DFT results

compound; symmetry; system; method; remark; result
monoclinic HfO2; -; Si–Ta defect pair (Si(Hf)–Ta(Hf)), charge 0, spin 1/2, about C1 symmetry, nucleus: Ta with 7 O at 1.97 to 2.24 Å, part of the defect, 4.0 Å from the atom with the most spin; r2SCAN on HSE06 geometries; -; spin density integrated over the atom's Voronoi cell 0.017 electrons
ZnO; -; Ag–Mg defect pair (Ag(Zn)–Mg(Zn)), charge +1, spin 1, about C1 symmetry, nucleus: Ag with 4 O at 2.08 to 2.13 Å, part of the defect and with the most spin; DD-PBE0 on HSE06 geometries; "transition-metal guests' couplings missed their lab check; the orbital term is left out, and may be large"; (A_∥ − A_iso)/2 for ¹⁰⁷Ag -4.33 MHz
manganese adatom on molybdenum (211); -; -; r2SCAN+rVV10; "this method missed its lab check on barriers; a lower route may have been missed; the slab's magnetism may be an artefact"; adatom–surface atom exchange barrier, E_ex 1.734 eV
α-cristobalite SiO2(101) slab with a surface F density of 4.9 atoms/nm²; -; "N atom (in C2H6N; bonded to 2 C, and to Si of the surface) of reacted Zr(NMe2)4 (split into C6H18FN3Zr (with F from the slab, on O and Si) and C2H6N (on Si)), at a coverage of 0.61/nm²"; r2SCAN on r2SCAN+rVV10 geometries; other products may be lower; "net Bader charge of the nitrogen atom in the ground state -1.58 e; net Bader charge of the core-ionized nitrogen atom, core-hole charge included -1.35 e; increase in the adsorbate's Bader electron population with the core hole (an overestimate of the charge transfer) 0.17"
the reaction SiHCl3* → SiHCl2* + Cl* on Si-terminated TaSi2(10-12) precovered with 7.9 Br per nm²; -; 1.53 nm² cell; r2SCAN+rVV10//rev-vdW-DF2; "the same calculation in rev-vdW-DF2 missed its lab check on clean surfaces' barriers; the surface itself rearranges; the layer has a lower arrangement that the search missed; the layer rearranges into a higher form than its reference, and a lower one may exist; may include a further rebuilding of the surface; only an estimate, as no saddle converged"; activation energy from the adsorbed reactant 2.72 eV
reaction Cu(hfac)(vtms)* + O* → Cu(vtms)* + CF3C(O)2CHC(CF3)O* on Cu(111); -; hfac: hexafluoroacetylacetonate, vtms: vinyltrimethylsilane, SiC5H12; r2SCAN+rVV10//rev-vdW-DF2; this method puts whole depositions too far uphill; reaction energy with each species adsorbed separately -0.03 eV
gas-phase ion-pair formation e⁻ + NbPhF4 → NbF4⁻ + Ph⁺ + e⁻; -; -; B2GP-PLYP-D3(BJ)//ωB97X-D3(BJ); not checked against measurements; 0 K thermochemical limit for the reaction 9.55 eV
OH/H-terminated AlN(10-10) (one OH on each surface Al, one H on each surface N); -; "gain peak (mostly the C-H stretch of CH3 bonded to N; the higher in wavenumber of 2 such) in the infrared difference spectrum (after less before, reacting groups only, field normal to the surface, 20 cm-1 line width) of the step O-H* + Hf(NMe2)4 → O-Hf(NMe2)3* + HNMe2, cell area 0.9 nm²"; r2SCAN+rVV10; "not checked against measurements; noisy force constants; the product may have lower forms"; gain in integrated IR intensity per cell, taken as that of one line of matching height 2.3 km/mol
wurtzite GaN; P63mc; Ca on Ga's site next to a vacancy of N, charge +1, spin 1/2, about Cs symmetry, nucleus: Ca with 3 N at 2.21 to 2.25 Å, part of the defect, 3.21 Å from the atom with the most spin; DD-PBE0 on HSE06 geometries; -; "⁴³Ca nuclear quadrupole coupling constant -3.12 MHz; spin density integrated over the atom's Voronoi cell 0.130 electrons"
surface-fluorinated monoclinic HfO2(-111) (F coverage: 18.3 atoms/nm²); -; "reaction Hf(dmae)* + F* + Hdmae(g) → Hf(dmae)2* + HF(g) (dmae = 2-dimethylaminoethoxide) at a top Hf atom (originally bonded to 6 F; already out on the surface, 6.3 Å from its lattice site), restructured surface, 1.31 nm² supercell"; rev-vdW-DF2//r2SCAN+rVV10; "not checked against measurements; includes a rearrangement of the surface; the last uptake includes an O atom's return to its site; the surface has many rebuilt forms, and lower ones may exist; the surface is metastable, as it has a lower form"; reaction energy for uptake of the ligand -0.81 eV
Si(100)-(2×1), with one H on each dimer atom; -; "gain peak (mostly the Si-H stretch of SiH bonded to three Si; the lower in wavenumber of 2 such) in the infrared difference spectrum (after less before, reacting groups only, field normal to the surface, 20 cm-1 line width) of the step Si-H* + Hf(MeCp)2Me(OMe) → Si-Hf(MeCp)2(OMe)* + CH4, 1.2 nm² cell"; r2SCAN+rVV10; "not checked against measurements; the product may have lower forms"; gain in integrated IR intensity per cell, taken as that of one line of matching height 30 km/mol
N on O's site with added H near the interface of amorphous Al2O3 on amorphous InGaZnO4; -; 6.6 Å into the amorphous InGaZnO4 from interface 2; r2SCAN meta-GGA; "one site in one model; includes a wider rearrangement of the stack; an unsure charge correction; its depth differs with its charge; not checked against measurements"; binding energy with respect to atomic H (positive = exothermic binding), q = +2 → +2 4.47 eV
InGaZnO4 (amorphous, quench rate = 3 K/ps); -; "In atom (with a share of the trapped electrons; neighbours O at 2.14, 2.22 and 2.29 Å; nearest metal In at 2.98 Å; 1.41 Å from the defect) at an O vacancy (charge 0; the missing O was bonded to 2 In and 1 Ga; nearest metals In at 1.4 Å, In at 2.3 Å, Ga at 2.4 Å, In at 3.1 Å and Zn at 3.2 Å)"; HSE06 on r2SCAN geometries; "such values missed their lab check, which had only other elements; a learned potential made the glass"; "C_Q (e²qQ/h) of ¹¹⁵In 329 MHz; quadrupolar asymmetry 0.43"
amorphous oxide of In and Ga in the atomic ratio 1:2; -; "O atom (bonded to 3 Ga; 3.36 Å from the defect) at an O vacancy holding one H (charge +1; as H on metal; the missing O was bonded to 3 In and 1 Ga; nearest metals Ga at 1.9 Å, In at 2.1 Å, In at 2.3 Å, In at 2.7 Å and In at 3.6 Å)"; HSE06 on r2SCAN geometries; "such values missed their lab check; a learned potential made the glass"; C_Q (e²qQ/h) of ¹⁷O 4.94 MHz
amorphous In-Ga-Zn oxide (In:Ga:Zn = 2:3:1); -; "Ga atom (bonded to 5 O; 3.25 Å from the defect) at interstitial H (charge -1; as H on metal; nearest metals In at 1.9 Å, In at 2.0 Å, Ga at 3.0 Å, Ga at 3.2 Å and In at 3.4 Å)"; LAK on r2SCAN geometries; "such values missed their lab check; a learned potential made the glass; the structure isn't a minimum in HSE06; usually not the lowest form at this charge"; C_Q(⁷¹Ga) -13.5 MHz
PF3 adsorbed on the Si-terminated Mo5Si3(110) surface; -; -; optB88-vdW//rev-vdW-DF2; the same calculation in rev-vdW-DF2 missed its lab check; "E_ads (negative if bound) -1.23 eV; formation energy relative to HF(g), PH3(g) and H2(g) -2.77 eV"